First-principles data

| Compound | Symmetry | Method | Average volume per atom [Å^3/atom] |
|---|---|---|---|
| PdAl | Pnma, no. 62 | PET-OMat-S (machine-learned potential) | 15.6 |
| LiAuS2 | C2/m, no. 12 | HSE06 hybrid DFT | 19.4 |
| MnBiO4 | Cmmm, no. 65 | PET-OMat-S (machine-learned potential) | 12.6 |
| Cr3Co | Cmcm, no. 63 | MEAM (force field) | 11.6 |